DFT results

According to r²SCAN, the 10 non-hydroxyl O atoms (those within 4 Å of the defect) at interstitial H (charge -1; as a hydroxyl; nearest metals Zn at 2.4 Å, Zn at 2.4 Å, Zn at 2.6 Å, Zn at 2.6 Å and Zn at 2.7 Å) in amorphous Ga-Zn oxide (Ga:Zn = 1:5) (remark: not checked against measurements; a learned potential made the glass; metals trap two of the electrons, and in HSE06 such forms are almost never as stable as charge +1; includes a lasting rearrangement of the glass; without the cell's charged background, about 0.2 eV higher per unit of positive charge) has a mean initial-state O 1s binding-energy shift (relative to the same atoms without the defect) of -0.16 eV.